DFT results

Co2RhMgC (P4/mmm, #123), +0.75% (001) biaxial strain; r²SCAN (remark: doubtful); cell volume per atom 11.8 Å3/atom
Mo2ZrSe8 (P-3m1, #164); rev-vdW-DF2; E_form -0.25 eV per atom
Ga2CoO6 (Pnnm, #58), collinear AFM, moments changing sign from one (001) plane to the next; r²SCAN; net spin moment 0.00 μB/atom
BaCaRu2O6 (Pmn21), at 2.5 GPa; r²SCAN; near-Fermi-level density of states (DOS, window half-width ≈ 0.4 eV) 0.807 states/eV per atom